Simulation summary

Compound & Symmetry & System & Method & Remark & E_surf [J/m²] \\
\hline
Ga₄ZrTm & #12 & (103̄) slab & r²SCAN & - & 1.2 \\
RhIn2Sn & P42/mnm & (001) surface & r2SCAN+rVV10 & perhaps lowered by a distortion & 0.7 \\
ScLiTe₂ & #166 & (0001) slab, alt. termination & r²SCAN & may be polar & 0.7 \\
monoclinic Pt₃Si & - & (110) slab & r²SCAN & - & 1.5 \\